Calculated properties

[PBEsol] AuBeSb (space group Cmc21), Mg substituting for Au, 1 in 8: lattice constant a = 4.337 Å, lattice constant b = 7.495 Å, lattice constant c = 7.175 Å, mean distance from the doped site to its 6 nearest neighbours = 2.803 Å, change in volume per atom = -0.852 %
[PBE] SiGe7 (space group P-43m), P substituting for Ge (next to 4 Ge), 1 in 56: lattice constant a = 5.723 Å, mean distance from the doped site to its 4 nearest neighbours = 2.458 Å, change in volume per atom = 0.086 %
[PBE] SnGe2SeTe2 (space group P3m1), Cl substituting for Te (3-fold site), 1 in 8: lattice constant a = 4.209 Å, lattice constant c = 10.97 Å, mean distance from the doped site to its 3 nearest neighbours = 2.858 Å, change in volume per atom = -0.703 %
[LDA] Al4P3As (space group Amm2), (001) biaxial strain, ε∥ = -1.2%: lattice constant a = 3.838 Å, lattice constant b = 7.675 Å, lattice constant c = 11.09 Å